First-principles data

SiClF<sub>2</sub>* → SiClF* + F* on the Si-terminated NiSi<sub>2</sub>(111) surface
functional: optB88-vdW//rev-vdW-DF2
remark: the same calculation in rev-vdW-DF2 missed its lab check
activation energy from the adsorbed reactant: 1.07 eV

Mo(CO)4 adsorbate on Mo(321)
functional: rev-vdW-DF2
shortest bond from adsorbate Mo to surface Mo: 2.69 angstrom
shortest interfacial C–Mo bond, adsorbate C to surface Mo: 2.18 angstrom
shortest interfacial O–Mo bond, adsorbate O to surface Mo: 2.12 angstrom
longest Mo-C bond length in the adsorbate: 2.19 angstrom
longest C-O bond length in the adsorbate: 1.41 angstrom

F loss from MoF<sub>6</sub>* to give MoF<sub>5</sub>* and F* on the Si-terminated (112) facet of tetragonal-phase MoSi<sub>2</sub> already carrying 7.3 H adatoms per nm², surface cell area 1.24 nm²
functional: rev-vdW-DF2
remark: the surface itself rearranges; the layer rearranges into a higher form than its reference, and a lower one may exist; the saddle is mainly another motion than the bond's breaking
stretched Mo-F bond length in the TS geometry (bond breaking): 3.35 angstrom
imaginary frequency of the transition state (magnitude, rigid slab): 25 cm^-1
net Bader charge on the adsorbate in the activated complex: -1.62 e

clean ruthenium (0001) surface, reaction Ru(C6H6)(chd) → C12H13Ru* + H* (by C-H scission; Ru(C6H6)(chd) = (benzene)(1,3-cyclohexadiene)ruthenium) at a full inhibitor layer of acetylacetone (enol) (bound by Hacac → C5H7O2* + ½ H2; 2.5 per nm²), less one molecule per cell,, 1.57 nm² supercell
functional: optB88-vdW//r²SCAN+rVV10
remark: not checked against measurements; a spectator ligand has slipped on or left its metal
ΔE<sub>TS</sub> (vs. separated reactants): 0.04 eV
barrier height measured from the adsorbed state: 1.03 eV
ΔE‡ shift of the TS level by the inhibitor (inhibited − uninhibited, best site on each): 2.50 eV

Si(100)-2×1 surface saturated with H–Si–Si–OH dimers, all oriented the same way within a row, O atom (in OH; bonded to H, and to Si of the surface; donating an H bond to O) of reacted H2O2 (split into 2 × OH (on Si)), adsorbate coverage of 0.85 per nm²
functional: r²SCAN ΔSCF on r²SCAN+rVV10 geometries
remark: not checked against measurements; other products may be lower
O 1s core-level shift (CLS) referenced to the O with H and O as bonded neighbors in isolated gas-phase H<sub>2</sub>O<sub>2</sub>: -4.26 eV
initial-state part of the O 1s shift (relative to O bonded to H and O in gaseous H2O2): -1.79 eV
final-state (screening) part of the O 1s shift (relative to O bonded to H and O in gaseous H2O2): -2.47 eV

zinc-blende ZnSe (space group F-43m), Na on Zn's site
functional: r²SCAN
sodium Bader net charge at a total defect charge of -1: 0.81 e

hydroxylated monoclinic ZrO<sub>2</sub> (-111) facet with 4.5 μ-OH groups per nm², surface O atom (bonded to Zr, and to Zr of the adsorbate; 0.6 Å above the adsorbate-free surface's top heavy atom) beside the adsorbed product of the step (O)2Zr(NMe2)2* + H2O → (O)2Zr(NMe2)(OH)* + HNMe2 (earlier: Zr(NMe2)4 binds at O-H and loses NMe2 as HNMe2, then the grafted group loses NMe2 as HNMe2 to another O-H), adsorbate coverage of 0.75 per nm²
functional: r²SCAN+rVV10
remark: the product may have lower forms
bond distance R(O–Zr): 2.05 angstrom
oxygen–zirconium bond distance to the adsorbate: 1.90 angstrom

GaN, Sn–vacancy complex (Sn<sub>Ga</sub>–V<sub>N</sub>), charge state 0
functional: r²SCAN
remark: such values missed their lab check, which had only other elements
initial-state Ga 2p core-level binding energy shift relative to the pristine crystal for an atom 5.5 Å from the defect center: -0.12 eV

initially bare GaAs(110), after adsorbing 5.9 Cl per nm², reaction 1/2 Cl2(g) → Cl(surface), 1.35 nm² cell
functional: r²SCAN+rVV10
remark: this method missed its lab check on metals; a rebuilt layer, which a real surface needn't reach
avg. reaction energy, zero to current coverage: -2.01 eV
mean energy change of the reaction on going from 4.4 nm⁻² to this coverage: -2.26 eV

(Sc, Ta) co-doped SrTiO<sub>3</sub> perovskite (1 Sc and 1 Ta on Ti sites per 8 f.u.), lowest-energy config. found, stress σ = 0, s.g. P1
functional: DD-PBE0 on r²SCAN+rVV10 geometries
remark: not checked against measurements; functionals give different space groups
computed energy gap: 3.5 eV

low-density non-crystalline InGaZnO<sub>4</sub> (mass density 4.75 g/cm³), In atom (with a share of the trapped electrons; neighbours O at 2.15 and 2.28 Å; nearest metal In at 3.42 Å; 3.87 Å from the defect) at an O vacancy holding one H (charge -1; as H on metal; the missing O was bonded to 1 Ga and 2 Zn; nearest metals Ga at 1.8 Å, Zn at 2.3 Å, Zn at 2.7 Å, In at 3.1 Å and Ga at 3.8 Å)
functional: r²SCAN
remark: a learned potential made the glass; metals trap two of the electrons, and in HSE06 such forms are almost never as stable as charge +1
s-electron gain inside the atomic sphere vs. the same atom with no defect: 0.40

monoclinic HfO2 (space group P21/c), Ti on Hf's site next to a vacancy of O, charge 0, spin 1, on the O site with 3 Hf at a mean 2.08 Å, about C1 symmetry, nucleus: Ti with 6 O at 2.04 to 2.26 Å, part of the defect and with the most spin
functional: PBEsol on HSE06 geometries
remark: transition-metal guests' couplings missed their lab check; the orbital term is left out, and may be large
anisotropic HFCC b(⁴⁷Ti) in A∥ = A<sub>iso</sub> + 2b: 7.13 MHz

rocksalt TaN, r2SCAN-optimized geometry
functional: HSE
remark: the lattice has imaginary phonons at 295 K in one or more functionals
areal ballistic conductance for transport normal to the (001) plane: 1.48 ×10¹⁵ S/m²
areal ballistic conductance for transport normal to the (110) plane: 1.65 ×10¹⁵ S/m²
areal ballistic conductance for transport normal to the (111) plane: 1.69 ×10¹⁵ S/m²

amorphous TiSi2O6, reaction Ti-O + H2O → Ti-OH + H-O of one molecule with one Ti-O bond, at one 1.8 Å bond picked as typical, with the attacked Ti bonded to 5 O, and the leaving O to 1 Si and 1 Ti at an angle of 123° to the bond
functional: transition-state theory on r²SCAN+rVV10
remark: not checked against measurements; a learned potential made the glass; other bonds change too; the search is unsure in glasses with a metal; rough, as the saddle's unstable mode wasn't resolved; the attacked bond doesn't fully break; a higher saddle may lie on the way; no tunnelling or back reaction
log10 of the reaction rate per bond in s⁻¹ at 400 °C, in equilibrium with the gas at 1 bar: 1.3
log10 of the reaction rate per bond in s⁻¹ at 900 °C, in equilibrium with the gas at 1 bar: 3.2

clean tungsten (110) surface, reaction [C2H5O]* + HfCl4 → Cl* + [C2H5O]HfCl3 at a full inhibitor layer of ethanol (bound by EtOH → C2H5O* + ½ H2; 6.7 per nm²), less one molecule per cell,, 1.48 nm² supercell
functional: r²SCAN+rVV10
remark: not checked against measurements; from a constrained structure, not a true saddle; the reference layer relaxed to a lower form; the top may be a constrained point on the way into the layer
ΔE<sub>TS</sub> (vs. separated reactants): 0.56 eV

α-cristobalite SiO<sub>2</sub>(101) with 4.9 Q³ silanols/nm², O atom (in C2H8GaHfO3; bonded to Ga and Hf; accepting an H bond from O) of the adsorbed product of the step Hf-O-H* + GaMe3 → Hf-O-GaMe2* + CH4 (earlier: HfCl4 binds at O-H and loses Cl as HCl, then H2O replaces the grafted group's Cl with OH, releasing HCl (three times)), adsorbate coverage of 0.61 per nm²
functional: r²SCAN ΔSCF on r²SCAN+rVV10 geometries
remark: not checked against measurements; the product may have lower forms
O 1s core-level shift with respect to O bound to 2 H atoms in gaseous H<sub>2</sub>O: -4.15 eV
O 1s CLS in the initial-state approximation, relative to O bonded to 2 H in an isolated H<sub>2</sub>O molecule: -0.61 eV
electronic relaxation part of the oxygen 1s XPS shift, referenced to O attached to 2 H in H<sub>2</sub>O vapour: -3.54 eV